[r²SCAN+rVV10] ZnCN2 (No. 160): magnetization M = 0.00 Bohr magnetons per atom
[r2SCAN meta-GGA] LaF3 (No. 223): magnetization M = 0.00 Bohr magnetons per atom
[r2SCAN meta-GGA] MgAl2O4 (No. 121): B_0 = 113 GPa; vs experiment: MgAl2O4 (spinel, Fd-3m): bulk modulus 202 GPa (adiabatic)
[r2SCAN meta-GGA] AlGe5 (Pmm2): ΔE_f = 0.02 eV per atom
[r2SCAN meta-GGA] Cu6In (No. 225): calculated energy gap = 0.00 eV
[r²SCAN+U] NiOs2O6 (No. 136): mean atomic volume = 10.7 Å^3/atom
[PET-MAD, harmonic, on a structure that the potential relaxed and DFT didn't] Ti2(CN2)N2 (Immm): MLIP-predicted lowest ω_opt(Γ) (< 0 if imaginary) = 178 cm^-1, ML-potential frequency of the top Gamma-point phonon excluding the LO shift = 2072 cm^-1, minimum phonon frequency over cell-doubling q-points with a machine-learned interatomic potential (negative values denote imaginary frequencies) = 17 cm^-1, frequency of the most unstable phonon mode with a machine-learned interatomic potential (negative, or 0 if all modes are stable) = 0 cm^-1, maximum phonon frequency (machine-learning potential) = 2232 cm^-1, first moment of the normalised phonon DOS from a machine-learned potential = 520 cm^-1
[r²SCAN+rVV10] GeAs2Se5 (No. 4): density = 4.88 g/cm³, energy above the lowest-energy combination of other phases = 21 meV/atom, atomization energy per atom = 3.14 eV per atom
[a fit to the RPA's screening (on r²SCAN's bands)] MgSe (No. 136): screening wavenumber = 1.12 Å⁻¹
[r2SCAN meta-GGA] ZrTi2Nb (No. 164): ΔE_f = 0.08 eV per atom
[HSE06 hybrid DFT] BaLaMoReO6 (No. 12): site magnetic moment (max.) = 1.47 Bohr magnetons, μ_0M_s = 0.00 T, min(E_non-FM) − E_FM = -339 meV per magnetic atom
[r2SCAN meta-GGA] ordered Zr0.5Ti1.5MoFe6 (No. 189): shear modulus = 91 GPa, modulus of elasticity in tension = 228 GPa
[r²SCAN+rVV10] AuTaSbS5 (Pm): density = 6.20 g/cm³, energy above the lowest-energy combination of other phases = 154 meV/atom, atomization energy per atom = 4.23 eV per atom, DOS at E_F = 0.15 per eV per atom
[r²SCAN+U] Y2Cu2O5 (No. 62): calculated E_g^dir = 1.32 eV
[HSE06 hybrid DFT] Cd3BeTe4 (Pmn21): ΔE_f = -0.55 eV per atom
[r²SCAN+U] SrMnGeO5 (No. 55): site magnetic moment (max.) = 2.60 Bohr magnetons, μ_0M_s = 0.00 T, min(E_non-FM) − E_FM = -17 meV per magnetic atom